Computed values

Compound, Space group, Case, Method, Remark, Surface energy [J/m2]
Bi2Au3Mg8 (010) surface, Cmmm, 21.9 Å film, r2SCAN, -, 0.58
BiHgAs (11-20) surface, P3m1, 10.2 Å film, PET-OMat-S (machine-learned potential), -, 0.22
InCu5 (10-10) surface, P-62m, 7.9 Å film, HISS, doubtful: it includes the strain energy of another functional's geometry, 1.46
TaNbNi2Al4, Cm, "(010) surface, 7.5 Å film", PET-OMat-S (machine-learned potential), -, 1.73
Zr8NO2 (10-10) surface, P-3m1, 17.5 Å film, HSE06, doubtful: it includes the strain energy of another functional's geometry, 1.56
PdTa (100) surface, P4/nmm, 6.6 Å film, rVV10, doubtful: it includes the strain energy of another functional's geometry, 2.67
Al2Co3Ti2 (11-20) surface, R3m, 6.9 Å film, r2SCAN, "doubtful: the cells may differ in a second way, such as a distortion that only some of them made, so their differences needn't come from the stated change", 1.53
BiCuBa (110) surface, I4_1md, 8.3 Å film, r2SCAN, -, 0.52
SnZr2 (001) surface, Pnma, 9.1 Å film, PBEsol, -, 1.86
VTi3C2P2 (11-20) surface, P3m1, 7.8 Å film, WC, doubtful: it includes the strain energy of another functional's geometry, 2.67
WCa3N3 (0001) surface, P6_3/m, 12.5 Å film, LDA, doubtful: it includes the strain energy of another functional's geometry, 0.88
GaHf4GeC2 (11-20) surface, P-6m2, 4.9 Å film, MACE-MPA-0 (machine-learned potential), -, 2.02
Sc4BBr3Cl2 (010) surface, C2/m, 7.2 Å film, PBEsol, -, 0.94
Al4Fe5Si (110) surface, P4/mmm, 6.0 Å film, PBEsol, -, 2.42
GaInSc4N2 (11-20) surface, P-6m2, 6.4 Å film, HSE06, doubtful: it includes the strain energy of another functional's geometry, 1.47
GaInAsSb (010) surface, Cm, 4.3 Å film, PET-MAD-S 1.6+D3(BJ) (machine-learned potential), -, 0.54